{"formula": "amorphous In-Zn mixed oxide with a molar In-to-Zn ratio of 1:1", "case": "In atom (bonded to 5 O; 3.76 Å from the defect) at an O vacancy (charge 0; the missing O was bonded to 1 In and 3 Zn; nearest metals In at 1.5 Å, Zn at 1.9 Å, Zn at 2.2 Å, Zn at 2.9 Å and Zn at 3.3 Å)", "xc": "LAK on r2SCAN geometries", "remark": "such values missed their lab check, which had only other elements; a learned potential made the glass", "quadrupole coupling C_Q of ¹¹⁵In [MHz]": 171}